Simulation summary

r2SCAN meta-GGA gives hcp Ru Σ7 (0001) twist grain boundary containing Mn (substituting on the most compressed Ru site, one solute atom per 1.33 nm²) (remark: this method missed its lab check) an impurity segregation energy with respect to the substitutional position in bulk Ru (negative = attractive) of -0.09 eV.